According to DFT-r2SCAN, Hf2MnPt9 (P4/mmm) has a mean Bader charge (Hf) of 2.00 e, a mean Bader charge (Mn) of 1.11 e and a mean Bader charge (Pt) of -0.57 e.

At the r2SCAN+U level, triclinic Cr3V(PO4)6 (P1) shows a Curie temperature of 119 K, a mean field temperature of 179 K, a Curie Weiss temperature of 161 K, a magnon bandwidth of 115 meV, a spin wave stiffness of 218 meV Å² and an exchange stiffness of 1.0 pJ/m.

At the DFT-r2SCAN level, tetragonal intermetallic In4Ga5 (I4/mmm) shows a density of 6.87 g/cm³.

According to r2SCAN+rVV10, orthorhombic Ba4SbS2 (Cmcm) has a shear modulus of 17.5 GPa, a Young's modulus of 44.6 GPa, a Poisson ratio of 0.28, a density of 4.55 g/cm³, a hydrostatic bulk modulus of 33.1 GPa and a universal anisotropy index of 0.68.